Computed values

| compound | case | method | remark | E$_b$,n (classical, CC diagram, q = -1 before capture) [eV] | electron capture barrier from Marcus theory (initial charge state -1) [eV] | non-radiative hole-capture barrier by Marcus theory, starting from charge state -2 [eV] |
|---|---|---|---|---|---|---|
| MgO | oxygen self-interstitial, N↑ − N↓ equivalent to 1 μB at q = -1 and 0 μB at q = -2 | DD-r2SCAN | one charge is never the lowest (negative U); one vibration describes it poorly; such barriers missed their lab check, and real ones can be far lower | 0.00 | 0.00 | 0.87 |